TaNbCo4Mo2 (space group P-4m2), +1.5% biaxial strain in the (001) plane, other dimensions held by PET-OMat-S (machine-learned potential) → energy relative to the unstrained cell 7.466 meV/atom, mean in-plane stress, positive in tension 5.577 GPa
Ba2FePbO6 (space group #225), at 9 GPa by LDA+U+SOC (remark: not the ground state) → density of states within about 0.2 eV of the Fermi level 0.120 states/eV per atom, largest spin moment on one atom 3.575 μB, largest orbital moment on one atom, in size 0.015 μB